Computed values

Q: What does r2SCAN meta-GGA give for an In vacancy defect adjacent to substitutional F on the O site in bixbyite indium oxide (In sublattice position coordinated by 6 O atoms, mean separation 2.19 Å, total spin magnetization 2 μB (charge state +2), 1 μB (charge state +1)) (remark: the same atoms are lower as another defect; one charge would lose its carrier to a band; the host also self-traps holes; such barriers missed their lab check, and real ones can be far lower)?
A: The classical hole capture barrier at charge +1 from the configuration coordinate diagram is 0.14 eV.